{"compound": "Cu6ZnGe", "space_group": "P-6m2", "system": "pair: Cu Ge", "method": "PET-MAD, in a cluster expansion on structures that the potential relaxed and DFT didn't", "critical temperature for disordering predicted by a machine-learned interatomic potential's cluster expansion [K]": 880, "complete disordering temperature (MLIP-based cluster expansion) [K]": 2480, "antisite fraction at 1000 K from an MLIP-based cluster expansion [%]": 44.6, "energy of ordering from the cluster expansion of a machine-learned force field [meV atom⁻¹]": 35}
{"compound": "Zn5SeS4", "space_group": "I-4", "system": "pair: S Se", "method": "PET-MAD, in a cluster expansion on structures that the potential relaxed and DFT didn't", "critical temperature for disordering predicted by a machine-learned interatomic potential's cluster expansion [K]": 40, "complete disordering temperature (MLIP-based cluster expansion) [K]": 40, "antisite fraction at 1000 K from an MLIP-based cluster expansion [%]": 80, "energy of ordering from the cluster expansion of a machine-learned force field [meV atom⁻¹]": 1}
{"compound": "chalcopyrite LiAlTe2", "system": "pair: Al Li", "method": "PET-MAD, in a cluster expansion on structures that the potential relaxed and DFT didn't", "critical temperature for disordering predicted by a machine-learned interatomic potential's cluster expansion [K]": 2030, "complete disordering temperature (MLIP-based cluster expansion) [K]": 2150, "antisite fraction at 1000 K from an MLIP-based cluster expansion [%]": 0.0, "energy of ordering from the cluster expansion of a machine-learned force field [meV atom⁻¹]": 113}